Simulation summary

## orthorhombic SnSrBa₂O [Imma, #74]
r2SCAN + spin-orbit coupling results
remark: The undoped crystal's own electrons and holes change the coefficient by 10 μV/K or more up to 10¹⁹ per cm³ at 300 K, up to 10²⁰ at 600 K and up to 10²⁰ at 900 K, and the second set's often at heavier doping and lower temperature too. Those values, of which some even have their sign reversed, hang on the overlap, and on giving electrons and holes the same relaxation time. r2SCAN can close a real gap. HSE06 gives these bands no gap
intrinsic S at T = 300 K (DOS scattering model): 4 μV/K
intrinsic S at T = 600 K (DOS scattering model): 25 μV/K
intrinsic S at T = 900 K (DOS scattering model): 28 μV/K

## BaAg2TiSe3S [P1]
r2SCAN + spin-orbit coupling results
remark: The undoped crystal's own electrons and holes change the coefficient by 10 μV/K or more up to 10¹⁸ per cm³ at 900 K, and the second set's often at heavier doping and lower temperature too. Those values hang on the gap, and on giving electrons and holes the same relaxation time. r2SCAN usually makes a gap too narrow. HSE06 gives these bands a gap of 1.33 eV
intrinsic S at T = 600 K (DOS scattering model): 625 μV/K
intrinsic S at T = 900 K (DOS scattering model): 428 μV/K

## cubic Cd₃HgS₄ [P-43m, #215]
HSE06 + spin-orbit coupling results
intrinsic S at T = 900 K (DOS scattering model): -898 μV/K

## tetragonal Pt₄TiHf₂Sb₄ [I-42m, #121]
r2SCAN + spin-orbit coupling results
remark: The undoped crystal's own electrons and holes change the coefficient by 10 μV/K or more up to 10¹⁸ per cm³ at 900 K, and the second set's often at heavier doping and lower temperature too. Those values hang on the gap, and on giving electrons and holes the same relaxation time. HSE06 gives these bands a gap of 1.19 eV
intrinsic S at T = 600 K (DOS scattering model): -577 μV/K
intrinsic S at T = 900 K (DOS scattering model): -273 μV/K

## orthorhombic dicalcium germanide (Ca₂Ge) [Pnma, #62]
r2SCAN + spin-orbit coupling results
remark: The undoped crystal's own electrons and holes change the coefficient by 10 μV/K or more up to 10¹⁸ per cm³ at 600 K and up to 10¹⁹ at 900 K, and the second set's often at heavier doping and lower temperature too. Those values, of which some even have their sign reversed, hang on the gap, and on giving electrons and holes the same relaxation time. r2SCAN usually makes a gap too narrow. HSE06 gives these bands a gap of 0.74 eV
intrinsic S at T = 300 K (DOS scattering model): -672 μV/K
intrinsic S at T = 600 K (DOS scattering model): -373 μV/K
intrinsic S at T = 900 K (DOS scattering model): -250 μV/K

## tetragonal CdMgGe₂P₄ [I-4, #82]
r2SCAN + spin-orbit coupling results
intrinsic S at T = 900 K (DOS scattering model): 93 μV/K

## monoclinic Ba₂P₇Br [P2₁/m, #11]
r2SCAN + spin-orbit coupling results
intrinsic S at T = 900 K (DOS scattering model): 31 μV/K

## orthorhombic Sn₂Li₇ [Cmmm, #65]
r2SCAN + spin-orbit coupling results
remark: The undoped crystal's own electrons and holes change the coefficient by 10 μV/K or more up to 10²⁰ per cm³ at 300 K, up to 10²¹ at 600 K and up to 10²¹ at 900 K, and the second set's often at heavier doping and lower temperature too. Those values, of which some even have their sign reversed, hang on the overlap, and on giving electrons and holes the same relaxation time. r2SCAN can close a real gap. HSE06 gives these bands no gap
intrinsic S at T = 300 K (DOS scattering model): -3 μV/K
intrinsic S at T = 600 K (DOS scattering model): -12 μV/K
intrinsic S at T = 900 K (DOS scattering model): -16 μV/K

## Rb2PtC2 [P-3m1]
HSE06 + spin-orbit coupling results
intrinsic S at T = 900 K (DOS scattering model): -482 μV/K

## alpha-AgGaO2 [R-3m]
r2SCAN + spin-orbit coupling results
remark: The undoped crystal's own electrons and holes change the coefficient by 10 μV/K or more up to 10¹⁸ per cm³ at 900 K, and the second set's often at heavier doping and lower temperature too. Those values hang on the gap, and on giving electrons and holes the same relaxation time. r2SCAN usually makes a gap too narrow. HSE06 gives these bands a gap of 2.01 eV
intrinsic S at T = 600 K (DOS scattering model): -884 μV/K
intrinsic S at T = 900 K (DOS scattering model): -584 μV/K

## trigonal holmium trihydride (HoH₃) [P-3c1, #165]
r2SCAN + spin-orbit coupling results
remark: The undoped crystal's own electrons and holes change the coefficient by 10 μV/K or more up to 10¹⁹ per cm³ at 300 K, up to 10¹⁹ at 600 K and up to 10²⁰ at 900 K, and the second set's often at heavier doping and lower temperature too. Those values hang on the gap, and on giving electrons and holes the same relaxation time. r2SCAN usually makes a gap too narrow. In the DFT code and without spin-orbit coupling, HSE06 gives these bands a gap of 0.18 eV
intrinsic S at T = 300 K (DOS scattering model): 41 μV/K
intrinsic S at T = 600 K (DOS scattering model): 38 μV/K
intrinsic S at T = 900 K (DOS scattering model): 34 μV/K

## monoclinic SbAs₃Se₆ [P2₁/m, #11]
r2SCAN + spin-orbit coupling results
remark: The undoped crystal's own electrons and holes change the coefficient by 10 μV/K or more up to 10¹⁸ per cm³ at 600 K and up to 10¹⁹ at 900 K, and the second set's often at heavier doping and lower temperature too. Those values, of which some even have their sign reversed, hang on the gap, and on giving electrons and holes the same relaxation time. r2SCAN usually makes a gap too narrow. HSE06 gives these bands a gap of 0.91 eV
intrinsic S at T = 300 K (DOS scattering model): -914 μV/K
intrinsic S at T = 600 K (DOS scattering model): -498 μV/K
intrinsic S at T = 900 K (DOS scattering model): -345 μV/K

## Y4N2Te2S [C2/m]
r2SCAN + spin-orbit coupling results
remark: The undoped crystal's own electrons and holes change the coefficient by 10 μV/K or more up to 10¹⁸ per cm³ at 900 K, and the second set's often at heavier doping and lower temperature too. Those values hang on the gap, and on giving electrons and holes the same relaxation time. r2SCAN usually makes a gap too narrow. HSE06 gives these bands a gap of 1.51 eV
intrinsic S at T = 600 K (DOS scattering model): 543 μV/K
intrinsic S at T = 900 K (DOS scattering model): 245 μV/K

## alpha-ThSi2-type strontium disilicide
HSE06 + spin-orbit coupling results
intrinsic S at T = 300 K (DOS scattering model): -4 μV/K
intrinsic S at T = 600 K (DOS scattering model): -8 μV/K
intrinsic S at T = 900 K (DOS scattering model): -12 μV/K

## Ba2Ag2AsP [P-6m2]
r2SCAN + spin-orbit coupling results
remark: The undoped crystal's own electrons and holes change the coefficient by 10 μV/K or more up to 10¹⁸ per cm³ at 600 K and up to 10¹⁹ at 900 K, and the second set's often at heavier doping and lower temperature too. Those values hang on the gap, and on giving electrons and holes the same relaxation time. r2SCAN usually makes a gap too narrow. HSE06 gives these bands a gap of 0.74 eV
intrinsic S at T = 300 K (DOS scattering model): 710 μV/K
intrinsic S at T = 600 K (DOS scattering model): 379 μV/K
intrinsic S at T = 900 K (DOS scattering model): 268 μV/K

## cubic TcTa [Pm-3m, #221]
r2SCAN + spin-orbit coupling results
remark: The undoped crystal's own electrons and holes change the coefficient by 10 μV/K or more up to 10²¹ per cm³ at 300 K, up to 10²¹ at 600 K and up to 10²¹ at 900 K, and the second set's often at heavier doping and lower temperature too. Those values hang on the overlap, and on giving electrons and holes the same relaxation time. HSE06 gives these bands no gap
intrinsic S at T = 300 K (DOS scattering model): 1 μV/K
intrinsic S at T = 600 K (DOS scattering model): 2 μV/K
intrinsic S at T = 900 K (DOS scattering model): 2 μV/K